{"formula": "C4H20I8N2O4Sb2", "sg": "P2_1/c", "xc": "r²SCAN+rVV10", "number of electrons in occupied 5p states per Sb atom": 2.1, "centroid of the occupied Sb 5p PDOS (E_VBM = 0) [eV]": -3.67, "number of electrons in occupied 2p states per C atom": 2.8, "centroid of the occupied C 2p PDOS (E_VBM = 0) [eV]": -6.60, "number of electrons in occupied 2p states per O atom": 5.0, "centroid of the occupied O 2p PDOS (E_VBM = 0) [eV]": -5.49}
{"formula": "C14H12F2N2O3", "sg": "P-1", "xc": "r²SCAN+rVV10", "number of electrons in occupied 2p states per N atom": 3.8, "centroid of the occupied N 2p PDOS (E_VBM = 0) [eV]": -6.92, "number of electrons in occupied 2p states per F atom": 5.3, "centroid of the occupied F 2p PDOS (E_VBM = 0) [eV]": -6.21}
{"formula": "Al4AgBa2Ge3", "sg": "P-4m2", "xc": "r²SCAN", "density of states at the Fermi level [per eV per atom]": 0.29}
{"formula": "Zn2AuAg", "sg": "Cm", "xc": "r²SCAN", "CIELAB lightness L*": 87, "a* (CIELAB colour)": 1, "color parameter b*": 5, "chroma C*": 5}
{"formula": "CuPt2Mn", "sg": "P4/mmm", "xc": "r²SCAN", "DOS at the Fermi level (SOC included) [per eV per atom]": 0.38, "E_coh (SOC) [eV atom⁻¹]": 4.82}
{"formula": "SnGa2La2", "sg": "P4/mbm", "xc": "r²SCAN", "ħω_p [eV]": 2.37, "rms electron group velocity at E_F [×10⁵ m/s]": 3.82, "product of electrical resistivity ρ and carrier mean free path λ [×10⁻¹⁶ Ω m²]": 39.4, "minimum unscreened plasma frequency [eV]": 1.80, "max. plasma freq. [eV]": 2.61, "ρ_0λ along the best axis [×10⁻¹⁶ Ω m²]": 35.4}
{"formula": "Nb12Ge3As", "sg": "Pmmm", "xc": "r²SCAN", "NN Nb–Nb separation [Å]": 2.54, "Nb–As nearest-neighbor distance [Å]": 2.87, "Nb–Ge nearest-neighbor distance [Å]": 2.87}
{"formula": "Ga2Tl2Sb2O7", "sg": "P-3m1", "xc": "r²SCAN", "m*_DOS (electrons) [mₑ]": 0.95, "effective density of states for electrons at T = 300 K [per cm³]": 2.3e+19, "E_CB2 − E_CB1 [eV]": 0.92, "valence-band hole effective mass [mₑ]": 6.5, "m*_DOS,h [mₑ]": 17, "300 K effective density of valence-band states N_V [per cm³]": 1.7e+21}
{"formula": "Cr2Rh6Pt", "sg": "C2/m", "xc": "r²SCAN", "E_form [eV atom⁻¹]": -0.13}
{"formula": "Ga2Ca5P6", "sg": "Pbam", "xc": "r²SCAN", "mean atomic volume [Å³/atom]": 21.9}
{"formula": "AuAgLa6", "sg": "I4/mmm", "xc": "r²SCAN", "N_5d(E_F) of La in states/(eV·La atom)": 0.90, "N_4f(E_F) of La in states/(eV·La atom)": 0.10, "N_4d(E_F) of Ag in states/(eV·Ag atom)": 0.050, "N_5d(E_F) of Au in states/(eV·Au atom)": 0.085}
{"formula": "Ba4AgAu", "sg": "P4/mmm", "xc": "r²SCAN", "reflectance at 450 nm [%]": 13, "reflectance at 550 nm [%]": 40, "reflectance at 633 nm [%]": 57, "reflectance at 650 nm [%]": 62}